Simulation summary

## a-In-Ga-O (cation ratio In:Ga = 3:1), Ga atom (bonded to 5 O at 1.90 to 2.07 Å), pristine structure from quench run 8
r²SCAN with semicore states results
remark: such values missed their lab check; a learned potential made the glass
C_Q (e²qQ/h) of ⁷¹Ga: -13.6 MHz

## Ge(100)-(2×1), with one H on each dimer atom, surface Ge atom (bonded to 3 Ge, and to Zn of the adsorbate; 0.1 Å above the adsorbate-free surface's top heavy atom) beside the adsorbed product of the step Ge-H* + ZnEt2 → Ge-ZnEt* + C2H6, coverage 0.78 per nm²
r²SCAN+rVV10 results
remark: the product may have lower forms
d_min(Ge–Ge): 2.46 angstrom
length of the longest germanium–germanium bond: 2.51 angstrom
Ge(surface)-Zn(adsorbate) bond distance: 2.36 angstrom